A film, in (010) orientation, of ZrO2 (thickness t ≈ 10 Å) was studied in HSE06@PBE, where its calculated Eg (direct) equals 5.102 eV.